DFT results

GGA-PBEsol gives tetragonal Ag₈As in I4/mmm, no. 139 a lowest optical phonon frequency at Γ (imaginary shown as negative) of 80.07 cm^-1.
EAM (force field) gives PtAu8Ag6 in R-3 a lowest optical phonon frequency at Γ (imaginary shown as negative) of 23.84 cm^-1.
GGA-PBEsol gives rhombohedral Ag₂PbMnCl₆ in R-3, no. 148 a lowest optical phonon frequency at Γ (imaginary shown as negative) of 31.76 cm^-1.
Stillinger-Weber (force field) predicts that CdHg2Zn2Te5 in R3m has a lowest optical phonon frequency at Γ (imaginary shown as negative) of 23.08 cm^-1.
MACE-MPA-0 (machine-learned potential) gives ZrPd2Zn2 in P4/mbm a lowest optical phonon frequency at Γ (imaginary shown as negative) of 38.97 cm^-1.
PET-OMat-S (machine-learned potential) predicts that tetragonal VGa₃ in I4/mmm, no. 139 has a lowest optical phonon frequency at Γ (imaginary shown as negative) of 122.8 cm^-1.
PET-OMAD-S (machine-learned potential) predicts that CaYPt2 in Amm2 has a lowest optical phonon frequency at Γ (imaginary shown as negative) of 74.82 cm^-1.
rVV10 gives V2MoSe6 in C2/m a lowest optical phonon frequency at Γ (imaginary shown as negative) of 67.12 cm^-1.